Calculated properties

DFT (r2SCAN) predicts that Pt2Al3 (space group No. 164) (remark: not checked against measurements) has an area-normalised bulk conductance in the ballistic limit ([1-210] direction, 300 K) of 0.484 ×10¹⁵ S/m².